We ran revTPSS on CeCoIn₅ (P4/mmm, #123) and found that its orientation-averaged shear modulus G is 49.0 GPa, its effective isotropic Young modulus Y is 122 GPa, its isotropic Poisson's ratio is 0.246, its C11 is 146 GPa, its C12 is 43.0 GPa and its C13 is 48.8 GPa. Measurements on CaAl2Si2O7(OH)2·H2O (Cmcm) find a formation enthalpy of -4858.5 kJ/mol for CaAl2Si2O8(H2O)2, or -2.6503 eV/atom (lawsonite). We ran DFT (LDA) on lawsonite (CaAl₂Si₂O₇(OH)₂·H₂O) (Cmcm, #63) and found that its formation energy from the elements is -2.7 eV atom⁻¹.